DFT results

Pd2S3 (Pmmn), (001) surface | r2SCAN+rVV10 | E_vac − E_VBM 5.11 eV